First-principles data

When Ti on Nb's site in Bi7Nb3O18 in P1 (site 1a at 0.43 0.96 0.41, in the growth that favours it most) is calculated with r²SCAN with HSE06 band edges, the formation energy at the VBM for charge state -1 is 1.76 eV.
We ran DFT (r2SCAN) on amorphous Al0.8Mg0.2O1.4 on 4H-SiC (remark: a learned potential made the glass) and found that its insulator density is 2.905 g/cm³ and its electronic dielectric constant of the gate insulator is 2.667.